With SevenNet-l3i5+D3(BJ) (machine-learned potential), we obtain for ZrLi8O6 [R-3] (shear strain of +3.6% between the [11-20] and [1-100] directions) an elastic strain energy of 2.037 meV atom⁻¹ and a shear stress of 2.045 GPa. With r2SCAN, we obtain for bromargyrite (AgBr) (under biaxial strain of -1% in the (111) plane) an elastic strain energy of 0.600 meV atom⁻¹ and a half-trace of the in-plane stress tensor (compression negative) of -0.380 GPa. With PET-OMAD-S (machine-learned potential), we obtain for GaSbP6 [R3m] (under biaxial strain of +2% in the (0001) plane) an elastic strain energy of 5.367 meV atom⁻¹ and a half-trace of the in-plane stress tensor (compression negative) of 2.257 GPa. With WC, we obtain for ZnMgO2 [R3m] (+1.5% biaxial strain in (0001), no Poisson relaxation) an elastic strain energy of 5.008 meV atom⁻¹ and a half-trace of the in-plane stress tensor (compression negative) of 4.229 GPa. Calculations on a sheet of MoReS4 (-1.6% biaxial strain in its plane) with CHGNet 0.3.0 (machine-learned potential) yield an elastic strain energy of 5.817 meV atom⁻¹ and an average in-plane stress (tensile positive) of -2.155 N/m. With LDA, we obtain for Ga4TeSe3 [P3m1] (+1.5% axial strain in the [11-20] direction) an elastic strain energy of 1.446 meV atom⁻¹ and an axial stress under uniaxial loading (tensile positive) of 1.227 GPa. With PET-OMAD-S (machine-learned potential), we obtain for Ta6CN2 [P312] (+0.8% biaxial strain in the (10-10) plane) an elastic strain energy of 2.560 meV atom⁻¹ and a half-trace of the in-plane stress tensor (compression negative) of 3.702 GPa. Calculations on Ti2Zr3N5 [C2/m] (under biaxial strain of -3% in the (100) plane) with SevenNet-0 (machine-learned potential) yield an elastic strain energy of 36.06 meV atom⁻¹ and a half-trace of the in-plane stress tensor (compression negative) of -17.89 GPa. With MACE-MPA-0 (machine-learned potential), we obtain for Ti2NbHf2C5 [R3m] (under biaxial strain of -0.75% in the (0001) plane) an elastic strain energy of 2.187 meV atom⁻¹ and a half-trace of the in-plane stress tensor (compression negative) of -4.134 GPa. With PBE+D3, we obtain for trigonal Se [P3221] (+3.6% biaxial strain in the (11-20) plane, other dimensions held) an elastic strain energy of 12.04 meV atom⁻¹ and a half-trace of the in-plane stress tensor (compression negative) of 2.309 GPa. With PBE, we obtain for zinc-blende GaN [F-43m] (+0.8% uniaxial strain along [001]) an elastic strain energy of 0.375 meV atom⁻¹ and an axial stress under uniaxial loading (tensile positive) of 1.341 GPa. With PBEsol, we obtain for Cd2SSe [R3m] (under biaxial strain of -1% in the (0001) plane) an elastic strain energy of 1.782 meV atom⁻¹ and a half-trace of the in-plane stress tensor (compression negative) of -0.940 GPa. With MACE-MPA-0 (machine-learned potential), we obtain for Ni7Pd [P2/m] (+3% biaxial strain in (001), no Poisson relaxation) an elastic strain energy of 28.78 meV atom⁻¹ and a half-trace of the in-plane stress tensor (compression negative) of 12.13 GPa. With PET-MAD-S 1.6 (machine-learned potential), we obtain for alpha-Ta2C (-1.5% biaxial strain in (0001), no Poisson relaxation) an elastic strain energy of 10.99 meV atom⁻¹ and a half-trace of the in-plane stress tensor (compression negative) of -8.599 GPa. With MACE-MPA-0 (machine-learned potential), we obtain for sigma-Ta2Al [P42/mnm] (-1% uniaxial strain along [110]) an elastic strain energy of 1.229 meV atom⁻¹ and an axial stress under uniaxial loading (tensile positive) of -2.293 GPa. With GFN1-xTB (tight binding), we obtain for Ti3HfO8 [Cm] (shear strain of +3.6% between the [001] and [010] directions) an elastic strain energy of 1.869 meV atom⁻¹ and a shear stress of 1.633 GPa. Calculations on Ti2N2O [Cmc21] (+2% uniaxial strain along [100]) with PBE yield an elastic strain energy of 2.214 meV atom⁻¹ and an axial stress under uniaxial loading (tensile positive) of 2.173 GPa. With PET-MAD-S 1.6 (machine-learned potential), we obtain for NbTaC2 [P-6m2] (+1.5% biaxial strain in (0001), no Poisson relaxation) an elastic strain energy of 8.602 meV atom⁻¹ and a half-trace of the in-plane stress tensor (compression negative) of 7.782 GPa. Calculations on Sn3S2Se [Immm] (under biaxial strain of -2% in the (100) plane) with PET-OMAD-S (machine-learned potential) yield an elastic strain energy of 5.696 meV atom⁻¹ and a half-trace of the in-plane stress tensor (compression negative) of -1.911 GPa. Calculations on ZnCd3MgTe5 [Cm] (under biaxial strain of -1% in the (001) plane) with SevenNet-l3i5 (machine-learned potential) yield an elastic strain energy of 1.001 meV atom⁻¹ and a half-trace of the in-plane stress tensor (compression negative) of -0.467 GPa. Calculations on ZrBr4 [P2/c] (under biaxial strain of +3% in the (001) plane) with r2SCAN+D3(BJ) yield an elastic strain energy of 2.944 meV atom⁻¹ and a half-trace of the in-plane stress tensor (compression negative) of 0.475 GPa. With PBE, we obtain for GeSi2O6 [C2] (+1.5% axial strain in the [001] direction) an elastic strain energy of 0.645 meV atom⁻¹ and an axial stress under uniaxial loading (tensile positive) of 1.280 GPa. Calculations on Hg2La [P6/mmm] (under biaxial strain of -3% in the (0001) plane) with PBEsol (remark: doubtful) yield an elastic strain energy of 18.62 meV atom⁻¹. Calculations on NbV2TiO8 [C2/m] (+2.4% biaxial strain in (010), no Poisson relaxation) with MACE-MPA-0 (machine-learned potential) yield an elastic strain energy of 13.45 meV atom⁻¹ and a half-trace of the in-plane stress tensor (compression negative) of 7.653 GPa.